* LaCo2GeP (space group I4mm): MACE-MPA-0 (machine-learned potential) bulk modulus B<sub>0</sub> 112 GPa
* AlB2P2As (space group Imm2): N12 bulk modulus B<sub>0</sub> 125 GPa
* NiAgTe (space group F-43m): PET-OMat-S (machine-learned potential) bulk modulus B<sub>0</sub> 87 GPa
* Y<sub>2</sub>Ru<sub>3</sub>Cu (space group R-3m): GGA-PBEsol bulk modulus B<sub>0</sub> 164 GPa